First-principles data

With RPBE//rev-vdW-DF2, we obtain for Ru(acac) adsorbed on Ru(10-11) (acac: acetylacetonate) (remark: the same calculation in rev-vdW-DF2 missed its lab check; close to its periodic image, so may depend on the cell's size) an E_form using solid Ru and CH4, H2O and H2 gases as references of 6.53 eV. Calculations on O-site F in amorphous Ga-Zn mixed oxide ([Ga]:[Zn] = 5:1) (at an O site with original Ga–O bond lengths of 1.82, 1.84 and 1.95 Å, EF at the CBM, referenced to ½F2 and ½O2) with DFT (r2SCAN) (remark: a learned potential made the glass; not checked against measurements; one site in one model; may include the glass's own relaxation; the ion has left its site, so it's more like an interstitial near a neutral vacancy) yield an energy of formation for charge state -1 of 0.47 eV. With rev-vdW-DF2, we obtain for atomic B adsorbed on Si-terminated NbSi2(10-12) (remark: this method missed its lab check) an E_f (vs. BH3(g), H2(g)) of -1.17 eV. With HISS, we obtain for one F atom replacing one O atom in amorphous In-Ga-Zn oxide (In:Ga:Zn atomic ratio 1:1:2) (O site originally coordinated by two Zn (1.92, 1.95 Å) and one In (2.11 Å), Fermi level at the CBM, referenced to ½F2 and ½O2) (remark: a learned potential made the glass; not checked against measurements; one site in one model; includes a lasting rearrangement of the glass) an energy of formation for charge state -1 of -0.62 eV.